DFT results

Crystal  System  Theory  Remark  Isotropic hf interaction constant a of ⁶⁹Ga [MHz]  ⁶⁹Ga anisotropic hyperfine parameter b (A∥ = a + 2b) [MHz]
GaAs (gallium monoarsenide)  H_i-Si_Ga, charge +1, spin 1/2, about C3v symmetry, nucleus: Ga with 4 As at 2.43 to 2.45 Å, 2.43 Å from the atom with the most spin, mean of 3 alike  PBEsol on HSE06 geometries  this charge is never the stable one; the isotropic part lacks core polarization  -26.0  -0.66